Computed values

We ran GGA-PBE on a 2D form of ordered W0.5Mo0.5Te2 and found that its lowest optical phonon at the zone centre (negative if imaginary) is 72.20 cm⁻¹.
When Ni7Pd2Fe2Mn (space group No. 99) is calculated with PET-OMat-S (machine-learned potential), the lowest optical phonon at the zone centre (negative if imaginary) is 101.7 cm⁻¹.
We ran MACE-MPA-0+D3(BJ) (machine-learned potential) on Ta2Mo2O11 (space group R-3m) (at 4 GPa) and found that its lowest optical phonon at the zone centre (negative if imaginary) is 39.47 cm⁻¹.
We ran SevenNet-l3i5 (machine-learned potential) on ordered In0.5Al0.5N (space group No. 31) and found that its lowest optical phonon at the zone centre (negative if imaginary) is 103.3 cm⁻¹.